At the LAK on r2SCAN geometries level, an O atom (neighbours Ga at 1.86 Å (which has 4 O), Zn at 1.99 Å (4 O), In at 2.14 Å (6 O); 2.71 Å from the defect) at an O vacancy (charge 0; the missing O was bonded to 3 In and 1 Zn; nearest metals In at 1.5 Å, In at 2.0 Å, In at 2.4 Å, Zn at 2.5 Å and Zn at 3.1 Å) in glassy InGaZnO4 (remark: such values missed their lab check; a learned potential made the glass) shows a ¹⁷O quadrupolar coupling constant C_Q of 3.52 MHz and an EFG asymmetry parameter η of 0.61.